Simulation summary

## FrNaH₂ (#129), neutral H-site vacancy (4-fold site), supercell size: 32 atoms
AM05 results
net spin magnetization integrated over the cell: 0.999 μ_B
maximum spin magnetic moment on a single atom: 0.014 μ_B

## H₂HgNCl (#51), neutral interstitial N, supercell size: 40 atoms
rVV10 results
net spin magnetization integrated over the cell: 1 μ_B
maximum spin magnetic moment on a single atom: 0.166 μ_B

## MnPd₇ (#225), Cu incorporated on the Pd sublattice (next to 12 Pd), site fraction 1/28
DFT (r2SCAN) results
remark: not the ground state; doubtful
net spin magnetization integrated over the cell: 26.53 μ_B

## MgCd₂Te₃ (#8), neutral Cd-site vacancy (site 1 of 4), supercell size: 36 atoms
TM results
remark: doubtful: the moment doesn't fit the electron count, so bands are partly filled on this k-mesh
net spin magnetization integrated over the cell: 0.998 μ_B
maximum spin magnetic moment on a single atom: 0.154 μ_B